DFT results

Calculations on LuIrSn [P-62m] with optB88-vdW (remark: doubtful: it includes the strain energy of another functional's geometry) yield a ΔH$_{f}$ of -0.69 eV/atom. With PET-OMat-S (machine-learned potential), we obtain for the (10-10) surface of Sc2TiZn6 [P6/mmm] (12.8 Å film) a surface energy σ of 1.35 J m-2. With MS0, we obtain for neutral antisite Pd on the Au sublattice (Pd$_{\mathrm{Au}}$) in Pd$_{4}$Au [Immm] (35-atom cell) a density of states within about 0.4 eV of the Fermi energy of 1.485 states/eV per atom. With HSE06, we obtain for MoCl$_{3}$Br [Immm] (remark: doubtful: it includes the strain energy of another functional's geometry) a ΔH$_{f}$ of -0.83 eV/atom. With PBEsol, we obtain for Ta$_{2}$NbSe$_{12}$I [P$\bar{4}$2$_{1}$c] a directional harmonic mean hole mass ⟨1/m$_{h}$*⟩⁻¹ of 1.095 m₀, a Hill shear modulus of 8.02 GPa, an aggregate Young's modulus Y (VRH) of 21.55 GPa, a Γ-point frequency of the computational cell's topmost phonon branch of 307.7 cm-1 and a Voigt-Reuss-Hill Poisson ratio ν$_{VRH}$ of 0.343. With PBEsol, we obtain for Al on the B site (Al$_{\mathrm{B}}$) in Rb$_{2}$B$_{2}$Se$_{7}$ [P$\bar{1}$] (1 in 8) a substitutional energy of -1.36 eV. Calculations on Sn on the Sb site (Sn$_{\mathrm{Sb}}$) in TiNiSb [F$\bar{4}$3m] (1 in 8) with PBEsol+DMFT yield a maximum PM-phase persistent d-shell moment of 0.336 Bohr magnetons and a highest instantaneous on-site magnetic moment of the d electrons of 1.675 Bohr magnetons. With SevenNet-0 (machine-learned potential), we obtain for a neutral Se vacancy defect (Vac$_{\mathrm{Se}}$) (site 1 of 2) in La$_{4}$BiAsSe$_{2}$ [P2/m] (32-atom cell, from the pure elements) an energy of formation of 4.27 eV.